a-InGaZnO (In:Ga:Zn = 1:2:1), In atom (bonded to 5 O; 3.61 Å from the defect) at an O vacancy (charge +2; the missing O was bonded to 2 Ga and 1 Zn; nearest metals Zn at 2.2 Å, Ga at 2.3 Å, Ga at 2.6 Å, Zn at 3.3 Å and Zn at 3.5 Å); HSE06 on r2SCAN geometries (remark: such values missed their lab check, which had only other elements; a learned potential made the glass); QCC C_Q for In-115: 326 MHz